DFT results

Ir4PtB2 in P-3m1 was studied in r²SCAN, where its crystal density equals 18.97 g cm⁻³, its atomisation energy per atom equals 6.78 eV per atom and its N(E$_{F}$) equals 0.706 per eV per atom.

Within r²SCAN, Cs2InSbI6 in Fm-3m is found to have a crystal density of 4.38 g cm⁻³, an E$_{compound}$ − E$_{competing}$ phases of 62 meV per atom and an atomisation energy per atom of 2.39 eV per atom.

LuBiF$_{6}$ in P$\bar{6}$m2 was studied in r²SCAN, where its net magnetization equals 0.00 μ_B/atom.

Within r²SCAN, protactinium(IV) fluoride in P2$_{1}$3 is found to have a ΔH$_{f}$ of -4.02 eV per atom.

Within r2SCAN+rVV10, CuGaGeTe$_{4}$ in I$\bar{4}$ is found to have a net magnetization of 0.00 μ_B/atom.

SnOsS in P2$_{1}$/c was studied in HSE06, where its calculated bandgap equals 0.67 eV.

Within r²SCAN, ordered Mg$_{0.5}$Zn$_{0.5}$S in Pmc2$_{1}$ is found to have a V/N of 21.1 Å³/atom.

CsPF6 in R-3 was studied in HSE06, where its calculated minimum direct energy gap equals 10.01 eV.

Within r2SCAN+U, KV2O4 in Pmmn is found to have a calculated minimum direct energy gap of 0.44 eV.

CuMnF4 in I4/mcm was studied in HSE06, where its net magnetization equals 0.67 μ_B/atom.

CsTcCl$_{3}$ in P6$_{3}$/mmc was studied in r2SCAN+rVV10, where its ΔH$_{f}$ equals -1.38 eV per atom.

palladium difluoride in Cmmm was studied in r²SCAN, where its ΔH$_{f}$ equals -1.32 eV per atom. Measurements on PdF2 (phase not stated) find a formation enthalpy of -112 kcal/mol (298 K).